DFT results

Q: What does r²SCAN+rVV10 give for the reaction Si-O + H2 → Si-H + H-O of one molecule with one Si-O bond in BPSG dielectric containing three boron and two phosphorus atoms per 14 silicon atoms (represented by Si28B6P4O75) (one scissile bond of 1.61 Å selected for a low-lying transition state, with 4 O around the target Si and 2 Si around the leaving O, whose other bond is at 149° to it) (remark: this method missed its lab check on reaction energies; the glass is a bond-switching model)?
A: The G(products) − G(reactants) at 25 °C with each gas at 1 bar is 1.47 eV, the G(products) − G(reactants) at 400 °C with each gas at 1 bar is 1.97 eV and the G(products) − G(reactants) at 900 °C with each gas at 1 bar is 2.63 eV.

Q: What does r²SCAN+rVV10 give for the reaction Si-N + H2O → Si-OH + H-N of one molecule with one Si-N bond in non-crystalline SiCN hydrogenated to 39 at.% H (cell formula Si36N22C28H54) (Si bonded to 2 N and 2 C is attacked and N bonded to 1 H and 2 Si leaves, its remaining bonds at 116° and 118° to the one 1.77 Å bond chosen for a low TS) (remark: this method missed its lab check on reaction energies; the glass is a bond-switching model)?
A: The G(products) − G(reactants) at 25 °C with each gas at 1 bar is -0.46 eV, the G(products) − G(reactants) at 400 °C with each gas at 1 bar is 0.16 eV and the G(products) − G(reactants) at 900 °C with each gas at 1 bar is 0.95 eV.

Task: estimate the r²SCAN+rVV10 result for the reaction Si-N + HF → Si-F + H-N of one molecule with one Si-N bond in non-crystalline SiBCN with 8 atom % H (represented by Si28B24N54C8H10) (a single typical 1.78 Å bond between the attacked Si (bound to 4 N) and the leaving N (bound to 3 Si, angles to the bond 111° and 122°)) (remark: this method missed its lab check on reaction energies; the glass is a bond-switching model; this glass's gap and easiest reactions may be those of defects).
Answer: G(products) − G(reactants) at 25 °C with each gas at 1 bar -0.26 eV, G(products) − G(reactants) at 400 °C with each gas at 1 bar 0.31 eV and G(products) − G(reactants) at 900 °C with each gas at 1 bar 1.06 eV

Q: What does r²SCAN+rVV10 give for the reaction Si-O + HF → Si-F + H-O of one molecule with one Si-O bond in amorphous phosphosilicate with a 1:8 phosphorus-to-silicon atom ratio (represented by Si32P4O74) (for one representative 1.62 Å Si–O bond, attacked Si coordinated by 4 O, leaving O by 2 Si, Si–O–Si angle 148°) (remark: this method missed its lab check on reaction energies; the glass is a bond-switching model)?
A: The G(products) − G(reactants) at 25 °C with each gas at 1 bar is 0.61 eV, the G(products) − G(reactants) at 400 °C with each gas at 1 bar is 1.17 eV and the G(products) − G(reactants) at 900 °C with each gas at 1 bar is 1.89 eV.